Computed values

According to r2SCAN, the tantalum–gallium complex (Ta_{Sn}–Ga_{Sn}) in rutile tin dioxide (space group P4_2/mnm, #136) has a pair binding energy for Ga_{Sn}[-] + Ta_{Sn}[+] ⇌ (Ga_{Sn}-Ta_{Sn})[0] (> 0 is attractive) of 0.53 eV.